Calculated properties

We ran DD-PBE0 on F on O's site in amorphous In-Zn oxide (In:Zn = 5:1) (at an O site originally bonded to In at 2.09 Å, In at 2.10 Å, In at 2.16 Å, Fermi level at the conduction band minimum, against ½F2 and ½O2) (remark: a learned potential made the glass; not checked against measurements; one site in one model; may include the glass's own relaxation; the ion has left its site, so it's more like an interstitial near a neutral vacancy) and found that its E<sub>f</sub> (q = -1) is 0.60 eV.
We ran RPBE//rev-vdW-DF2 on SiH<sub>3</sub>SiH<sub>2</sub> on Mo(110) with 2.9 preadsorbed (CH<sub>3</sub>)<sub>3</sub>CN per nm² (1.75 nm² cell) (remark: the same calculation in rev-vdW-DF2 missed its lab check on clean surfaces; an adsorbed state may be short-lived) and found that its ΔE<sub>form</sub> (ref. SiH<sub>4</sub>(g) and H<sub>2</sub>(g)) is -0.84 eV.
We ran HSE06 on N_O in a-InGaZnO<sub>4</sub> (at an O site originally bonded to Ga at 1.89 Å, Zn at 1.95 Å, In at 2.12 Å, Fermi level at the conduction band minimum, against ½N2 and ½O2) (remark: a learned potential made the glass; not checked against measurements, and a related check on crystals missed; one site in one model) and found that its E<sub>f</sub> (q = -1) is 3.83 eV.
We ran rev-vdW-DF2 on CH adsorbed on a (0001) ruthenium surface already carrying 9.8 CH per square nanometer (1.02 nm² cell) (remark: this method missed its lab check on clean surfaces) and found that its ΔE<sub>form</sub> (ref. CH<sub>4</sub>(g) and H<sub>2</sub>(g)) is 0.78 eV and its E<sub>ads</sub> − E<sub>ads</sub>(clean surface), positive if weaker is 0.34 eV.
When adsorbed CHC on Rh(111) with preadsorbed I at 3.0 atoms/nm² (1.01 nm² cell) is calculated with rev-vdW-DF2 (remark: this method missed its lab check on clean surfaces), the ΔE<sub>form</sub> (ref. CH<sub>4</sub>(g) and H<sub>2</sub>(g)) is 2.57 eV and the E<sub>ads</sub> − E<sub>ads</sub>(clean surface), positive if weaker is 0.13 eV.
When the fluorine-on-oxygen substitutional defect in amorphous indium-gallium-zinc oxide (In:Ga:Zn molar ratio of 5:1:3) (at an O site originally bonded to Zn at 1.91 Å, Zn at 1.98 Å, In at 2.29 Å, In at 2.50 Å, Fermi level at the conduction band minimum, against ½F2 and ½O2) is calculated with DD-PBE0 (remark: a learned potential made the glass; not checked against measurements; one site in one model; includes a lasting rearrangement of the glass), the E<sub>f</sub> (q = +1) is -1.62 eV.
When AlBr2 adsorbed on Al-terminated Al3Ta(110) is calculated with optB88-vdW//rev-vdW-DF2 (remark: the same calculation in rev-vdW-DF2 missed its lab check), the energy of formation from Al(s), HBr(g) and H<sub>2</sub>(g) is -3.52 eV.
When Co/Si-terminated CoSi(100) with adsorbed CH<sub>3</sub>CH<sub>2</sub>CH is calculated with rev-vdW-DF2 (remark: this method missed its lab check), the ΔE<sub>form</sub> (ref. CH<sub>4</sub>(g) and H<sub>2</sub>(g)) is 1.80 eV.
We ran RPBE//rev-vdW-DF2 on SiFCH<sub>3</sub> adsorbed on the (111) facet of NiSi<sub>2</sub> with Si as the terminating layer (remark: the same calculation in rev-vdW-DF2 missed its lab check) and found that its energy of formation from CH<sub>4</sub>(g), SiH<sub>4</sub>(g), HF(g) and H<sub>2</sub>(g) is -0.52 eV.
When the chlorine-on-oxygen substitutional defect in amorphous indium-gallium-zinc oxide (In:Ga:Zn molar ratio of 4:2:3) (at an O site originally bonded to Ga at 1.89 Å, Ga at 1.92 Å, In at 2.29 Å, In at 2.30 Å, Fermi level at the conduction band minimum, against ½Cl2 and ½O2) is calculated with HISS (remark: a learned potential made the glass; not checked against measurements; one site in one model; includes a lasting rearrangement of the glass), the E<sub>f</sub> (q = -1) is 4.17 eV.
When CH<sub>3</sub>NC(CH<sub>3</sub>)NCH on Ir(111) is calculated with r2SCAN+rVV10//rev-vdW-DF2 (remark: the same calculation in rev-vdW-DF2 missed its lab check), the formation energy taking CH<sub>4</sub>(g), NH<sub>3</sub>(g) and H<sub>2</sub>(g) as reference states is 3.81 eV.
We ran HISS on interstitial O in amorphous In-Zn-O with an In/Zn atomic ratio of 1/3 (at a site where it rests at charge 0 as a peroxide ion, with O bonded to Zn at 2.12 Å, In at 2.16 Å, and O bonded to Zn at 1.99 Å, Zn at 2.04 Å, Zn at 2.13 Å, Fermi level at the conduction band minimum, against ½O2) (remark: a learned potential made the glass; not checked against measurements, and a related check on crystals missed; a single hole may be bound too weakly; one site in one model) and found that its E<sub>f</sub> (q = -1) is -0.07 eV.